First-principles data

crystal & case & theory & remark & ¹⁷O QCC (C_Q) [MHz] \\
\hline
a-InGaZnO4 (low density, 5.53 g/cc) & O atom (bonded to 2 In and 1 Ga; 2.85 Å from the defect) at an O vacancy holding one H (charge +1; as H on metal; the missing O was bonded to 2 In and 1 Ga; nearest metals In at 2.0 Å, In at 2.2 Å, Ga at 2.9 Å, Ga at 3.1 Å and Zn at 3.2 Å) & LAK on r²SCAN geometries & such values missed their lab check; a learned potential made the glass & 4.24 \\
amorphous 3:1:2 indium-gallium-zinc oxide & O atom (bonded to 1 In, 1 Ga and 1 Zn at 1.84 to 2.25 Å), defect-free quenched configuration #5 & r²SCAN with semicore states & such values missed their lab check; a learned potential made the glass; the sign means little, as η is near 1 & -3.48 \\